Computed values

formula, case, functional, remark, "In 3d5/2 BE (vs. E_vac of the adsorbate-free surface, one-point calibration to experiment) [eV]"
uncovered (111) face of In2O3 in its bixbyite form, "surface In atom (bonded to 5 O, and to F of the adsorbate; 1.2 Å below the adsorbate-free surface's top heavy atom; one of 2 alike) beside reacted WF6 (split into F5W (on In and O) and F (on In)), at a coverage of 0.56/nm²", r²SCAN ΔSCF on r²SCAN+rVV10 geometries, "its lab check passed, but had no case like this; its calibration, in a metal, may not carry over; other products may be lower", 449.59